Computed values

Compound & Symmetry & System & Theory & Remark & E$_{rel}$ (reference: P6/mmm ordering, 60% unlike pairs) [meV atom⁻¹] \\
\hline
Pd3InSn2 & P6/mmm & P6/mmm order with 30% unlike pairs & r2SCAN meta-GGA & doubtful & 31.61 \\